DFT results

When a sheet of Sb2Te3 (Pnma) (1 layer) is calculated with r2SCAN+D4, the computed minimum vertical band gap is 0.973 eV.

We ran PBEsol+SOC on LiAg3 (I4/mmm, No. 139) and found that its density of states within about 0.2 eV of the Fermi energy is 0.291 states/eV per atom and its mean Fermi velocity ⟨v_F⟩ is 10.68 10⁵ m/s.

We ran TPSS on the (010) surface of Pb2SnS3 (P21/m) (4.2 Å film) and found that its E_vac − E_CBM is 3.06 eV.

We ran PBE on the alpha-NaVO3 (001) surface (t_film = 8.3 Å) (remark: doubtful: it includes the strain energy of another functional's geometry) and found that its specific surface energy is 0.41 J m⁻².

When a 2D sheet of Hg2OI (C2/c, No. 15) (1-layer) is calculated with PBE+D3(BJ) (remark: doubtful: the cell's symmetry or starting geometry may have kept it from a lower structure), the VBM depth below vacuum is 5.51 eV.

When the WGe2 (001) surface (I4/mmm, No. 139) (t_film = 8.2 Å) is calculated with r2SCAN, the work function Φ is 4.63 eV.

We ran PBE0@PBE on the (010) surface of Cd3HgZnTe5 (Cm) (4.5 Å film) and found that its E_vac − E_CBM is 2.81 eV.

We ran PBE on HfTi2SnO8 (P3m1) and found that its atomic volume is 27.2 A^3/atom.